[HSE06-D3(BJ)//r²SCAN+rVV10] amorphous HfO2 with 6.7 OH/nm², dimethylbis(methylcyclopentadienyl)hafnium adsorbed on a full inhibitor layer of butanethiol (bound by BuSH + OH* → C4H9S* + H2O; 3.3 per nm²), supercell area of 1.19 nm² (remark: not checked against measurements; one patch of a glass that a learned potential made): molecular adsorption energy, E(surface + molecule) − E(surface) − E(molecule) = -0.85 eV
[HSE06-D3(BJ)//r²SCAN+rVV10] amorphous Al2O3 with 7.2 OH per nm², MoO2Cl2 adsorbed on a full inhibitor layer of iodoethane (bound by EtI + H* → C2H5* + HI; 4.5 per nm²), 1.11 nm² cell (remark: not checked against measurements; one patch of a glass that a learned potential made; the slab has a lower form): molecular adsorption energy, E(surface + molecule) − E(surface) − E(molecule) = -1.06 eV
[r²SCAN+rVV10] clean Ru(0001) surface, RuO4 adsorbed on a full inhibitor layer of butanal (bound by butanal → C4H7O* + ½ H2; 3.8 per nm²), supercell area of 1.57 nm² (remark: not checked against measurements; it binds more strongly between the inhibitors; the adsorbed precursor is ionized, so this holds only at about one per cell): molecular adsorption energy, E(surface + molecule) − E(surface) − E(molecule) = -1.10 eV
[r²SCAN+rVV10] a-Si3N4 with an areal density of 4.3 per nm² for NH2 and 4.3 per nm² for NH, RuO4 adsorbed on a full inhibitor layer of butylamine (bound by BuNH2 → C4H11N*; 1.7 per nm²), supercell area of 1.16 nm² (remark: not checked against measurements; one patch of a glass that a learned potential made; the adsorbed precursor is ionized, so this holds only at about one per cell; the slab has a lower form): molecular adsorption energy, E(surface + molecule) − E(surface) − E(molecule) = -1.27 eV
[rev-vdW-DF2//r²SCAN+rVV10] clean W(110) surface, Mo(CO)6 adsorbed on a full inhibitor layer of hexanethiol (bound by HexSH → C6H13S* + ½ H2; 6.1 per nm²), supercell area of 1.48 nm² (remark: not checked against measurements): molecular adsorption energy, E(surface + molecule) − E(surface) − E(molecule) = -0.19 eV
[optB88-vdW//r²SCAN+rVV10] a-MoO3 with 4.1 OH/nm² (Mo native oxide model), MoO2Cl2 adsorbed on a full inhibitor layer of butanethiol (bound by BuSH + OH* → C4H9S* + H2O; 4.1 per nm²), supercell area of 1.46 nm² (remark: not checked against measurements; one patch of a glass that a learned potential made): molecular adsorption energy, E(surface + molecule) − E(surface) − E(molecule) = -0.77 eV
[r²SCAN+rVV10] bare (100) face of TiN, bis(ethylbenzene)molybdenum adsorbed on a full inhibitor layer of aniline (bound by aniline → C6H6N* + ½ H2; 4.5 per nm²), supercell area of 1.78 nm² (remark: not checked against measurements; a structure isn't fully relaxed): molecular adsorption energy, E(surface + molecule) − E(surface) − E(molecule) = -0.69 eV
[r²SCAN+rVV10] clean Cu(111) surface, pentakis(dimethylamido)tantalum adsorbed on a full inhibitor layer of acetic acid (bound by AcOH → C2H3O2* + ½ H2; 6.7 per nm²), less one molecule per cell,, supercell area of 1.48 nm² (remark: not checked against measurements): molecular adsorption energy, E(surface + molecule) − E(surface) − E(molecule) = -0.86 eV
[rev-vdW-DF2//r²SCAN+rVV10] amorphous SiO2 with 4.1 OH per nm², benzotriazole adsorbed, 1.45 nm² cell (remark: not checked against measurements; one patch of a glass that a learned potential made; the slab has a lower form): molecular adsorption energy, E(surface + molecule) − E(surface) − E(molecule) = -1.39 eV
[rev-vdW-DF2//r²SCAN+rVV10] amorphous Ta2O5 with 4.7 OH/nm², bis(acetylacetonato)dicarbonylruthenium adsorbed, supercell area of 1.27 nm² (remark: not checked against measurements; crowded by its periodic images; one patch of a glass that a learned potential made; the slab has a lower form): molecular adsorption energy, E(surface + molecule) − E(surface) − E(molecule) = -1.48 eV
[rev-vdW-DF2//r²SCAN+rVV10] hydroxylated monoclinic ZrO2(-111), with 4.5 bridging OH per nm², acetylacetone (enol) adsorbed, 1.33 nm² cell (remark: not checked against measurements): molecular adsorption energy, E(surface + molecule) − E(surface) − E(molecule) = -1.02 eV
[RPBE//r²SCAN+rVV10] clean Mo(110) surface, RuO4 adsorbed, supercell area of 1.12 nm² (remark: not checked against measurements): molecular adsorption energy, E(surface + molecule) − E(surface) − E(molecule) = -6.55 eV
[optB88-vdW//r²SCAN+rVV10] Cu2O(100) with a bridging OH density of 5.6 nm⁻², as a model of the native oxide on Cu, MoCl5 adsorbed on a full inhibitor layer of acetic acid (bound by AcOH + OH* → C2H3O2* + H2O; 5.6 per nm²), supercell area of 1.43 nm² (remark: not checked against measurements; its electronic state is in doubt): molecular adsorption energy, E(surface + molecule) − E(surface) − E(molecule) = -0.88 eV
[ωB97M-V//r²SCAN+rVV10] Ge(100)-(2×1), with one H on each dimer atom, SiH4 adsorbed, 1.28 nm² cell (remark: not checked against measurements): molecular adsorption energy, E(surface + molecule) − E(surface) − E(molecule) = -0.28 eV
[optB88-vdW//r²SCAN+rVV10] Si(100)-(2×1), with one Cl on each dimer atom, SiH3Cl adsorbed, 1.18 nm² cell (remark: not checked against measurements): molecular adsorption energy, E(surface + molecule) − E(surface) − E(molecule) = -0.27 eV
[HSE06-D3(BJ)//r²SCAN+rVV10] amorphous TiO2 with 4.1 OH/nm², tetrakis(dimethylamido)hafnium adsorbed on a full inhibitor layer of pyridine (bound by pyridine + H* → C5H6N*; 1.4 per nm²), less one molecule per cell,, supercell area of 1.46 nm² (remark: not checked against measurements; one patch of a glass that a learned potential made): molecular adsorption energy, E(surface + molecule) − E(surface) − E(molecule) = -2.37 eV